Computed values

formula & symmetry & system & theory & result \\
\hline
CHfNTi & No. 8 & +1.5% [010] uniaxial strain & DFT-PBEsol & longest distance from Ti to its first shell of neighbours 2.240 Å; mean transverse strain -0.316 % \\
Ba$_{3}$HfO$_{9}$Ti$_{2}$ & No. 38 & +2.4% [001] uniaxial strain & DFT-r2SCAN & longest distance from Ti to its first shell of neighbours 1.971 Å; mean transverse strain -0.381 % \\
Ti2V2Si3Ge & Pmm2 & - & DFT-PBEsol & longest distance from Ti to its first shell of neighbours 2.922 Å \\
TiVSi4 & F222 & at 6 GPa & DFT-PBE & longest distance from Ti to its first shell of neighbours 2.712 Å; change in volume -3.539 % \\
GaS$_{6}$Ti$_{2}$Tl & No. 25 & -0.5% [100] uniaxial strain & DFT-PBEsol & longest distance from Ti to its first shell of neighbours 2.580 Å; mean transverse strain 0.217 % \\
Ba2SrTi3O9 & Cmmm & -0.75% uniaxial strain along [001] & DFT-PBE & longest distance from Ti to its first shell of neighbours 2.022 Å; mean transverse strain 0.197 % \\
Al$_{6}$TaTi & No. 65 & - & DFT-r2SCAN & longest distance from Ti to its first shell of neighbours 2.866 Å \\
Ge$_{2}$MoSi$_{2}$Ti & No. 5 & (100) in-plane biaxial strain of -1.2% & DFT-PBEsol & longest distance from Ti to its first shell of neighbours 3.239 Å; strain normal to the (100) plane 0.679 % \\
STO (SrTiO$_{3}$) & No. 38 & - & DFT-PBEsol & longest distance from Ti to its first shell of neighbours 1.995 Å \\
PtSi$_{4}$Ti$_{3}$ & No. 11 & -1.2% [100] uniaxial strain & DFT-PBE & longest distance from Ti to its first shell of neighbours 2.864 Å; mean transverse strain 0.436 % \\
Pb2TiSnO6 & Pmm2 & +2% biaxial strain in the (100) plane & DFT-PBEsol & longest distance from Ti to its first shell of neighbours 2.005 Å; strain normal to the (100) plane -1.419 % \\
HfN$_{4}$NbTi$_{2}$ & No. 10 & P = 4 GPa & DFT-PBEsol & longest distance from Ti to its first shell of neighbours 2.122 Å; change in volume -1.292 % \\
N$_{2}$OTi$_{2}$ & No. 36 & +2% [100] uniaxial strain & DFT-PBEsol & longest distance from Ti to its first shell of neighbours 1.918 Å; mean transverse strain -0.887 % \\
KLaO$_{6}$Ti$_{2}$ & No. 25 & +2.4% [001] uniaxial strain & DFT-PBE & longest distance from Ti to its first shell of neighbours 2.288 Å; mean transverse strain -0.425 % \\
ZrTaTi6Si8 & Pmm2 & at 4 GPa & DFT-r2SCAN & longest distance from Ti to its first shell of neighbours 3.009 Å; change in volume -2.891 % \\
orthorhombic lanthanum dititanate & No. 36 & (001) in-plane biaxial strain of +2% & DFT-r2SCAN & longest distance from Ti to its first shell of neighbours 2.184 Å \\
Al$_{5}$Ti$_{3}$ & No. 47 & (001) in-plane biaxial strain of +3% & DFT-r2SCAN & longest distance from Ti to its first shell of neighbours 2.938 Å; strain normal to the (001) plane -2.122 % \\
WTiSi2 & Pmm2 & +2% biaxial strain in the (001) plane & DFT-r2SCAN & longest distance from Ti to its first shell of neighbours 3.128 Å; strain normal to the (001) plane -2.043 % \\
hafnium titanate (HfTiO$_{4}$) & No. 13 & +0.5% [001] uniaxial strain & DFT-PBE & longest distance from Ti to its first shell of neighbours 2.094 Å; mean transverse strain -0.138 % \\
Si$_{4}$TiZr & No. 38 & -1% [010] uniaxial strain & DFT-PBE & longest distance from Ti to its first shell of neighbours 2.789 Å; mean transverse strain 0.288 % \\
H$_{2}$TiZr & No. 47 & - & DFT-PBE & longest distance from Ti to its first shell of neighbours 1.891 Å \\
TiSi2O6 & C222 & -1.6% uniaxial strain along [010] & DFT-PBE & longest distance from Ti to its first shell of neighbours 1.812 Å; mean transverse strain 0.521 % \\
HfSi$_{4}$Ti$_{2}$V & No. 25 & P = 4 GPa & DFT-r2SCAN & longest distance from Ti to its first shell of neighbours 3.224 Å; change in volume -2.877 % \\
O$_{4}$RuTi & No. 14 & P = 10 GPa & DFT-PBEsol & longest distance from Ti to its first shell of neighbours 2.011 Å; change in volume -3.325 % \\